Calculated properties

r²SCAN+rVV10 and r²SCAN run on In₃SiF₇ [Cm] finished: ⟨ε_∞⟩ = 3.86
r²SCAN+rVV10 and r²SCAN run on Bi₂Ge₂Te₅ [R3m] finished: ⟨ε_∞⟩ = 30.77
r²SCAN+rVV10 and r²SCAN run on SbAsP₂ [Cm] finished: ⟨ε_∞⟩ = 19.10
r2SCAN run on Mo2TeS3 [P3m1] finished: ⟨ε_∞⟩ = 13.50, average total dielectric constant (electronic + ionic) = 14.1, average polar optical phonon energy ħω_po = 26 meV, mean phonon frequency = 32 meV
r2SCAN run on ZrP₂O₇ [Pa3̄] finished: ⟨ε_∞⟩ = 2.74
r²SCAN+rVV10 and r²SCAN run on SnAuAgBaSe₄ [C2] finished: ⟨ε_∞⟩ = 7.37
r2SCAN run on NaDy(SO₄)₂·H₂O [P3₁21] finished: ⟨ε_∞⟩ = 2.56
r2SCAN run on Cu2MgGeSe4 [I-42m] finished: ⟨ε_∞⟩ = 9.51
r2SCAN run on SnTi₂O₆ [P3̄1m] finished: ⟨ε_∞⟩ = 5.65
r2SCAN run on GaCdCuS₃ [Cm] finished: ⟨ε_∞⟩ = 7.17
r2SCAN run on half-Heusler BiNiHo finished: ⟨ε_∞⟩ = 19.85
r²SCAN+rVV10 and r²SCAN run on Zn2Sn2SbP3 [C2] finished: ⟨ε_∞⟩ = 12.33
r²SCAN+rVV10 and r²SCAN run on GaCdSbS [R3m] finished: ⟨ε_∞⟩ = 9.21
r2SCAN run on pyrochlore Sc₂Si₂O₇ [Fd3̄m] finished: ⟨ε_∞⟩ = 4.10, average total dielectric constant (electronic + ionic) = 20.5, average polar optical phonon energy ħω_po = 83 meV, mean phonon frequency = 60 meV
r²SCAN+rVV10 and r²SCAN run on InBa₂SbS₅ [Cmc2₁] finished: ⟨ε_∞⟩ = 6.46
r2SCAN run on Ta₂Bi₂SrO₉ [I4/mmm] finished: ⟨ε_∞⟩ = 5.46; vs experiment: Ta2Bi2SrO9 (Cmc21): electronic permittivity 5.3
r²SCAN+rVV10 and r²SCAN run on Bi₂ZnCaSr [Cmc2₁] finished: ⟨ε_∞⟩ = 13.84
r²SCAN+U and r²SCAN run on Ni₂SrBaO₆ [P6̄m2] finished: ⟨ε_∞⟩ = 5.54
r2SCAN run on Pd₂ZrMgSb₂ [I4̄2d] finished: ⟨ε_∞⟩ = 19.03
r²SCAN+rVV10 and r²SCAN run on GaYBa₂Te₅ [Cmc2₁] finished: ⟨ε_∞⟩ = 7.57
r2SCAN run on InBi₃O₇ [C222₁] finished: ⟨ε_∞⟩ = 25.90
r²SCAN+rVV10 and r²SCAN run on Ga₃InAs₄ [P4̄3m] finished: ⟨ε_∞⟩ = 12.05
r²SCAN+rVV10 and r²SCAN run on BeCu₂SiTe₄ [I4̄2m] finished: ⟨ε_∞⟩ = 10.71
r2SCAN run on ZnHg₂S₃ [P3m1] finished: ⟨ε_∞⟩ = 8.47
r²SCAN+rVV10 and r²SCAN run on MoV₂O₈ [Cmm2] finished: ⟨ε_∞⟩ = 5.85
r²SCAN+rVV10 and r²SCAN run on SnCu₂SrSe₄ [I222] finished: ⟨ε_∞⟩ = 8.03
r2SCAN run on RbTlS₂O₈ [R32] finished: ⟨ε_∞⟩ = 2.89
r²SCAN+rVV10 and r²SCAN run on SnSrSe₂ [Cm] finished: ⟨ε_∞⟩ = 12.03
r2SCAN run on Ag2HgGeSeS3 [Cm] finished: ⟨ε_∞⟩ = 8.50
r2SCAN run on WMo3Se8 [P-6m2] finished: ⟨ε_∞⟩ = 12.60, average total dielectric constant (electronic + ionic) = 12.8, average polar optical phonon energy ħω_po = 36 meV, mean phonon frequency = 25 meV
r2SCAN run on CdI2-type ZrSe₂ finished: ⟨ε_∞⟩ = 10.60, average total dielectric constant (electronic + ionic) = 35.9, average polar optical phonon energy ħω_po = 28 meV, mean phonon frequency = 18 meV
r²SCAN+rVV10 and r²SCAN run on SnBeSb₂ [I4̄2d] finished: ⟨ε_∞⟩ = 13.98